Simulation summary

At the ωB97X-D3(BJ) level, gaseous RhCl(CO)2 (name: dicarbonylchlororhodium) shows a R_Rh–Cl of 2.244 Å, a smallest rhodium–carbon internuclear separation (central atom to ligand) of 1.808 Å, a longest center-to-ligand Rh–C distance of 1.872 Å, a θ_C-Rh-C of 89 degrees, a minimum bond angle θ(C–Rh–Cl) of 100 degrees and a widest angle at rhodium between Rh–C and Rh–Cl bonds of 171 degrees.